Simulation summary

* interstitial O in amorphous InGaZnO4 (cooling rate of 3 × 10¹² K/s), at a site where it rests at charge 0 as a peroxide ion, with O bonded to Ga at 1.89 Å, Zn at 2.01 Å, Ga at 2.27 Å, and O bonded to Ga at 1.96 Å, Zn at 2.26 Å: HISS (remark: a learned potential made the glass; not checked against measurements, and a related check on crystals missed; a single hole may be bound too weakly; one site in one model) (-/0) thermodynamic transition level below the conduction band edge 1.66 eV, (2-/-) thermodynamic transition level below the conduction band edge 1.41 eV, (-/0) thermodynamic transition level above the valence band edge 1.83 eV, (2-/-) thermodynamic transition level above the valence band edge 2.09 eV